Computed values

a t-Hf0.5Zr0.5O2 (112) slab in vacuum (P42/nmc, 8 cation layers) (indexed on a 3.6 × 3.6 × 5.2 Å cell, Hf and Zr in alternate planes, with 1 × (3 O replaced by 2 N) on each face per 37 Å² cell) was studied in r2SCAN on r2SCAN+rVV10 geometries (remark: not checked against measurements; it may have no barrier to the lower form; rough, as the bare film leaves this phase; only metastable), where its ΔE_rxn for the bare film reacting with NH3 to release H2O, per 3 O exchanged for 2 N (negative = exothermic) equals 4.808 eV.
Within r2SCAN on r2SCAN+rVV10 geometries, a free-standing (001) film of 6 cation layers cut from polar orthorhombic (Pca21) ZrO2 (polar axis c, with 2 H2O taken up on each face per 27 Å² cell, faces named by its polarization as cut) (remark: the same calculation in r2SCAN+rVV10 missed its lab check; the film left that phase as it relaxed, and what it became depends on the search; rough, as the bare film leaves this phase) is found to have an integral adsorption energy per H2O, starting from the uncovered film (negative for exothermic uptake) of -1.494 eV.
Within PBEsol on r2SCAN+rVV10 geometries, a freestanding HfO2 membrane with (001) faces and 12 cation layers, derived from the polar oIII polymorph (Pca2_1) (polar c axis, OH⁻ groups added to the positive face and H⁺ ions to the negative face, 1 of each per 26 Å² surface cell) (remark: not checked against measurements; rough, as the bare film leaves this phase) is found to have a formation energy per pair of surface charges from the clean film and H2O (negative when energetically favoured) of -1.289 eV.